{"compound": "Sr3Mo2O9", "space_group": "R-3c", "method": "PET-OMat-S (machine-learned potential)", "volume [Å³ per atom]": 13.7}